Computed values

Calculations on Mg2FeIrO6 (#146) with r2SCAN+U yield an elastic constant C15 of 8.4 GPa.
Calculations on Fr4RuO4 (I4/m) with r2SCAN+rVV10 yield a magnitude of the spin contribution to the ruthenium magnetic moment in the presence of SOC of 1.01 μB.
Calculations on HfSe3 (Cmcm) with r2SCAN+rVV10 yield a me* along a of 0.13 mₑ, a me*[010] of 2.0 mₑ and an effective electron mass in the c direction of 4.2 mₑ.
With r2SCAN meta-GGA, we obtain for VNi5 (#12) a saturation magnetization of 0.10 T and a Fermi-level spin polarization of -23 %.
With r2SCAN meta-GGA, we obtain for CoNiRh14 (#38) a cobalt 3d occupation number per atom of 7.6, a normalized first moment of the occupied Co 3d projected density of states about EF of -2.92 eV, a nickel 3d occupation number per atom of 8.7, a normalized first moment of the occupied Ni 3d projected density of states about EF of -2.17 eV, a rhodium 4d occupation number per atom of 8.2 and a normalized first moment of the occupied Rh 4d projected density of states about EF of -3.11 eV.
With r2SCAN shifted to the HSE06 gap, we obtain for AgCuAs2O6 (#15) a refractive index at 589 nm at 13° to the c axis of 1.95, a refractive index along the b axis at 589 nm of 2.03 and a refractive index at 589 nm in a direction 30° from the a axis of 2.20.
With r2SCAN meta-GGA, we obtain for Ca2Pd4SbAs3 (#115) a product of resistivity and electron mean free path along the least favourable axis of 19.0 ×10⁻¹⁶ Ω m².
Calculations on K4CdO3 (#9) with r2SCAN meta-GGA yield a mh* at 8° from [101] of 3.8 mₑ, a mh* at 9° from [10−1] of 14 mₑ and a hole effective mass along b of 22 mₑ.
Calculations on PtPb3Bi (#136) with r2SCAN+rVV10 yield a shear modulus of 18.9 GPa, a modulus of elasticity in tension of 50.9 GPa, a Poisson's ratio of 0.35, a mass density of 12.6 g cm⁻³, a bulk modulus B of 56.6 GPa and a universal anisotropy of 0.28.
Calculations on LaFeIrGe2 (#119) with r2SCAN meta-GGA yield a lanthanum 5d occupation number per atom of 2.2, a normalized first moment of the occupied La 5d projected density of states about EF of -2.87 eV, a lanthanum 4f occupation number per atom of 0.2, a normalized first moment of the occupied La 4f projected density of states about EF of -2.09 eV, an iron 3d occupation number per atom of 6.6 and a normalized first moment of the occupied Fe 3d projected density of states about EF of -3.06 eV.
Calculations on TiMo (#38) with r2SCAN meta-GGA yield an E_f of -0.07 eV/atom.
Calculations on MgAg6Al (#187) with r2SCAN meta-GGA yield a plasma energy ħω_p of 7.13 eV, a root mean square (RMS) electron velocity on the Fermi surface of 10.7 ×10⁵ m/s, an interconnect figure of merit ρλ of 11.3 ×10⁻¹⁶ Ω m², a lowest free-carrier plasma energy of 6.60 eV, a maximum plasma energy ħω_p of 8.08 eV and a resistivity × MFP along the best axis of 8.92 ×10⁻¹⁶ Ω m².
With r2SCAN+rVV10, we obtain for Cs2AmBr5 (#62) a mean Bader basin volume V_Bader of Cs of 40.2 Å3, a mean Bader basin volume V_Bader of Am of 20.6 Å3 and a mean Bader basin volume V_Bader of Br of 41.3 Å3.
Calculations on HfPd2Zn (Pmmn) with r2SCAN meta-GGA yield an average interband ε₂ between 800 and 2500 nm of 26.
With r2SCAN+rVV10, we obtain for Eu2SiTe2S2 (#11) a magnitude of the spin contribution to the europium magnetic moment in the presence of SOC of 6.82 μB and a net spin magnetic moment including spin–orbit interaction of 13.91 μB per formula unit.
With r2SCAN+rVV10, we obtain for Pa2H2SeS2 (#166) a μ_Pa of 0.70 μB.